First-principles data

formula; system; method; remark; shortest bond from adsorbate O to surface Ga [Å]; shortest bond from adsorbate O to surface N [Å]; largest change in O–O bond distance upon adsorption [Å]
O3 on clean GaN(10-10); molecularly adsorbed at 1.01 per nm²; r2SCAN+rVV10; at best metastable, as a reacted form is lower in r2SCAN+rVV10; 1.85; 1.44; 0.235